According to HSE06 on r2SCAN geometries, an O atom (bonded to 2 Ga and 1 Zn; 1.96 Å from the defect) at interstitial H (charge -1; as a hydroxyl; nearest metals Ga at 2.5 Å, Ga at 2.7 Å, In at 2.7 Å, Ga at 3.3 Å and Zn at 3.3 Å) in amorphous InGaZnO4 of low density (5.24 g/cm³) (remark: such values missed their lab check; a learned potential made the glass; metals trap two of the electrons, and in HSE06 such forms are almost never as stable as charge +1; includes a lasting rearrangement of the glass) has a C_Q(¹⁷O) of -3.98 MHz.